DFT results

tetragonal Sc2Cu2Sn in P4/mbm, tetragonal, (101) surface, d_slab = 4.7 Å by DFT-HSE06 -> D(E) averaged from about 0.2 eV below to about 0.2 eV above E_F 0.621 states/eV per atom
tetragonal V7Cr in I4/mmm, tetragonal, (100) surface, d_slab = 8.3 Å by r2SCAN+rVV10 -> D(E) averaged from about 0.2 eV below to about 0.2 eV above E_F 1.403 states/eV per atom
Pt8In in I4/mmm by DFT (LDA) -> D(E) averaged from about 0.2 eV below to about 0.2 eV above E_F 0.999 states/eV per atom
tetragonal Ir4Al in I4/m, tetragonal by DFT (LDA) -> D(E) averaged from about 0.2 eV below to about 0.2 eV above E_F 0.756 states/eV per atom
BaGaSbF in P4/nmm by DFT-PBEsol -> D(E) averaged from about 0.2 eV below to about 0.2 eV above E_F 0.187 states/eV per atom
Sn3AsTe2, (110) slab, with a thickness of about 12 Å, orientation given in the ordered crystal's own axes by DFT-HSE06 (remark: doubtful) -> D(E) averaged from about 0.2 eV below to about 0.2 eV above E_F 0.367 states/eV per atom
TiRh, (001) slab, t ≈ 8 Å, outermost Rh atoms replaced with Ir by DFT-PBEsol -> D(E) averaged from about 0.2 eV below to about 0.2 eV above E_F 0.792 states/eV per atom
Cu2SiS3, (010) film, about 11 Å thick (on the ordered crystal's own axes), with Te for the outermost S by DFT-r2SCAN -> D(E) averaged from about 0.2 eV below to about 0.2 eV above E_F 0.165 states/eV per atom
Mn2FeAs in F-43m, (110) surface, 10.0 Å film by DFT-PBEsol (remark: doubtful) -> D(E) averaged from about 0.2 eV below to about 0.2 eV above E_F 0.751 states/eV per atom, spin polarization ratio near the Fermi energy 55.81 %, largest local magnetic moment (spin contribution) 3.109 μB
tetragonal BaAu2 in I41/amd, tetragonal by HSE12 -> D(E) averaged from about 0.2 eV below to about 0.2 eV above E_F 0.304 states/eV per atom
rhombohedral V2Mo2Al3 in R-3m, rhombohedral, (0001) surface, d_slab = 12.3 Å by DFT-r2SCAN -> D(E) averaged from about 0.2 eV below to about 0.2 eV above E_F 0.739 states/eV per atom
trigonal HfNbSnS6 in P312, trigonal, 2D sheet, N = 2 layers by DFT (LDA) -> D(E) averaged from about 0.2 eV below to about 0.2 eV above E_F 0.231 states/eV per atom
monoclinic La8PtAu2 in C2/m, monoclinic, (110) surface, d_slab = 15.0 Å by DFT-PBEsol -> D(E) averaged from about 0.2 eV below to about 0.2 eV above E_F 1.248 states/eV per atom
Ni2SnSb in P-6m2, (11-20) surface, 7.8 Å film by vdW-DF -> D(E) averaged from about 0.2 eV below to about 0.2 eV above E_F 0.760 states/eV per atom
SrPt2CuSi2, (10-10) film, about 11 Å thick (on the ordered crystal's own axes) by DFT-HSE06 (remark: doubtful) -> D(E) averaged from about 0.2 eV below to about 0.2 eV above E_F 0.277 states/eV per atom
cubic NiCuTe in F-43m, cubic, (110) surface, d_slab = 10.2 Å by DFT (LDA) -> D(E) averaged from about 0.2 eV below to about 0.2 eV above E_F 0.509 states/eV per atom